DFT results

## SrZr0.5Hf0.5O3/BaSnO3 grown on BaSnO3(001)
a dielectric-dependent hybrid + SOC results
remark: this method failed a lab check: barrier for electrons
electron barrier from the first layer into the second: -3.118 eV